{"compound": "Cu2CdSnS2TeSe", "space_group": "#1", "method": "LDA", "remark": "doubtful: it includes the strain energy of another functional's geometry", "energy relative to the composition-weighted average of Cu2CdSnS2Se2 and Cu2CdSnS2Te2 in their C2 forms [meV/atom]": 6.211}